Calculated properties

compound, system, method, remark, result
polar orthorhombic (Pca21) Hf0.5Zr0.5O2 with Ca on 6.25% of the cation sites and compensating vacancies on 3.12% of the O sites, "zero pressure, single Hf15Zr15Ca2O62 SQS realization, uniform (no nucleation or domain walls) switching through the tetragonal phase", r2SCAN+rVV10, the tetragonal structure is distorted, volume per cation at the transition state 33.79 Å³; computed bandgap (at the transition state) 4.18 eV
wurtzite AlN co-doped with Mg (25% of cation sites) and Hf (25% of cation sites), "unstressed, one Al24Mg12Hf12N48 SQS, uniform polarity inversion across the flat-layer hexagonal state", r2SCAN+rVV10, -, volume per cation at the transition state 22.95 Å³; c/a ratio at the saddle point 1.297; computed bandgap (at the transition state) 1.61 eV
polar orthorhombic (Pca21) HfO2, "stress-free, lowest unconstrained path found for polarization reversal in 32 formula units", r2SCAN+rVV10, -, volume per cation at the transition state 32.84 Å³; computed bandgap (at the transition state) 5.01 eV
"Ca,Ta-codoped polar orthorhombic ZrO2 (Pca2₁) with 3.12% Ca and 6.25% Ta on the cation sites", "zero external stress, random alloy modelled by one Zr29Ta2CaO64 SQS", r2SCAN+rVV10, -, average volume per cation 33.85 Å³; avg. polar displacement of anions vs. ideal fluorite lattice sites 0.288 Å
polar orthorhombic (Pca21) HfO2 with Cr on 12.5% of the cation sites and compensating vacancies on 3.12% of the O sites, "zero external stress, random alloy modelled by one Hf28Cr4O62 SQS", r2SCAN+rVV10, -, "average volume per cation 32.74 Å³; avg. polar displacement of anions vs. ideal fluorite lattice sites 0.206 Å; total magnetic moment of the cell (spin only, ferromagnetic initialization) 12 μB"
wurtzite GaN co-doped with Zn (8.33% of cation sites) and Ti (8.33% of cation sites), "unstressed, one Ga40Zn4Ti4N48 SQS, uniform polarity inversion across the flat-layer hexagonal state", r2SCAN+rVV10, -, volume per cation at the transition state 22.29 Å³; c/a ratio at the saddle point 1.407; computed bandgap (at the transition state) 1.87 eV
"Hf0.5Zr0.5O2 with the monoclinic P21/c structure, Y acceptors on 12.5% of the cation sublattice, O-site vacancies (3.12%) providing charge compensation", "epitaxially strained to the (111) plane of the polar phase at +2% biaxial strain, in its own lowest-energy orientation, single Hf14Zr14Y4O62 SQS", r2SCAN+rVV10, -, average volume per cation 34.33 Å³; half the trace of the in-plane stress tensor (tensile positive) -2.0 GPa
Ce-alloyed polar Pca2₁ HfO2 with Ce on 18.8% of cation sites, "σ = 0, one Hf26Ce6O64 SQS supercell, coherent polarization reversal with polar/spacer layer exchange", r2SCAN+rVV10, another path to the same state is lower, volume per cation at the transition state 36.65 Å³; computed bandgap (at the transition state) 2.41 eV
polar orthorhombic (Pca21) HfO2 with Ba on 6.25% of the cation sites and compensating vacancies on 3.12% of the O sites, "zero stress, single Hf30Ba2O62 SQS, homogeneous polarization switching via Pbcm, O ions crossing the cation planes", r2SCAN+rVV10, -, volume per cation at the transition state 33.27 Å³; computed bandgap (at the transition state) 4.08 eV
polar Pca2₁ ZrO2 with cation-site Sc and anion-site F fractions of 3.12% and 1.56% respectively, "zero external stress, random alloy modelled by one Zr31ScO63F SQS", r2SCAN+rVV10, -, average volume per cation 33.88 Å³; avg. polar displacement of anions vs. ideal fluorite lattice sites 0.287 Å
polar orthorhombic (Pca21) Hf0.5Zr0.5O2 with Fe on 18.8% of the cation sites and compensating vacancies on 4.69% of the O sites, "zero external stress, random alloy modelled by one Hf13Zr13Fe6O61 SQS", r2SCAN+rVV10, -, "average volume per cation 32.90 Å³; avg. polar displacement of anions vs. ideal fluorite lattice sites 0.248 Å; total magnetic moment of the cell (spin only, ferromagnetic initialization) 30 μB"
polar orthorhombic (Pca21) HfO2 with Ni on 9.38% of the cation sites and compensating vacancies on 4.69% of the O sites, "stress-free, one quasi-random Hf29Ni3O61 cell, uniform polarization reversal with oxygen crossing the cation planes, through Pbcm", r2SCAN+rVV10, -, volume per cation at the transition state 32.12 Å³; computed bandgap (at the transition state) 1.89 eV